compound & space group & method & bulk elastic modulus [GPa] \\
\hline
HfSc₂Ge₂ & P4/mbm, #127 & PET-OMAD-S (machine-learned potential) & 94 \\
CuAu₈Ge₂ & C2/m, #12 & PBEsol & 137 \\
Ga₅As₃Se₃ & Pmm2, #25 & PET-OMAD-S (machine-learned potential) & 44 \\
InSbTe2 & R-3m & LDA & 43 \\